Calculated properties

BaPt3Cu2 [P6/mmm], neutral copper-site vacancy, 36-atom supercell
functional: r2SCAN
DOS within ~0.4 eV of EF: 0.519 states/eV per atom

V3Mo2Al [P4/mmm]
functional: r²SCAN-L
DOS within ~0.4 eV of EF: 0.870 states/eV per atom

Cu2Sb-type MnAlGe [P4/nmm], Cu substituting for Mn, 1 in 8
functional: HISS
DOS within ~0.4 eV of EF: 0.254 states/eV per atom
spin polarization around the Fermi energy: -8.41 %
net spin magnetic moment per cell: 26.88 μB
max. atomic spin moment ms: 4.144 μB

Ti2VMo5 [I4/mmm], neutral vanadium-site vacancy, 32-atom supercell
functional: HSE06
DOS within ~0.4 eV of EF: 0.790 states/eV per atom